| Formula | Space group | Functional | Calculated density [g/cm^3] | Mean NN distance [Å] | Lattice parameter a [Å] | Length of lattice vector c [Å] | Average nearest-neighbor distance around Ga (CN = 6) [Å] |
|---|---|---|---|---|---|---|---|
| VGaO3 | R-3 | DFT (PBEsol) | 5.705 | 1.930 | 4.965 | 13.80 | 2.006 |